Zr3AsTe3 [P21/m], face: (1 0 1), rich: Te by r2SCAN -> minimum surface energy among (101) terminations at the Te-rich end of the chemical potential range 0.34 J m-2